First-principles data

With r²SCAN+rVV10, we obtain for SrZnCl4 in I41/a an electron effective mass m* of 0.44 mₑ.

Calculations on PrDyO4H2 in Pm, No. 6 with HSE (remark: 4f levels left out) yield a computed Eg (direct) of 5.47 eV.

With r²SCAN, we obtain for the cobalt zirconium silicide Co2ZrSi in Cmcm, No. 63 an energy above the convex hull of 69 meV atom⁻¹, a cohesive energy of 5.52 eV atom⁻¹ and a crystallographic density Dx of 7.12 g/cm³.

With r²SCAN+rVV10, we obtain for CH8BeF4LiNO in P21/c a H 1s electron count per atom (filled states) of 0.6, a H 1s-band center vs. VBM (occupied states) of -5.41 eV, a F 2p electron count per atom (filled states) of 5.7 and a F 2p-band center vs. VBM (occupied states) of -2.46 eV.

Calculations on BaPdGa2Ge in I4mm with r²SCAN yield a K0 of 68 GPa.

With r²SCAN+rVV10, we obtain for α-Hg3K2Ge2S8 an effective electron mass in the a direction of 0.33 mₑ, a me*[010] of 0.34 mₑ and an effective mass of electrons along the crystallographic c axis of 0.73 mₑ.

With r²SCAN+rVV10, we obtain for C20H8F12N2O8Ru2 in P-1 a heat of formation of -0.82 eV atom⁻¹.

With r²SCAN, we obtain for Nd2Ru3Ge5 in Ibam a cell volume per atom of 18.2 Å^3/atom.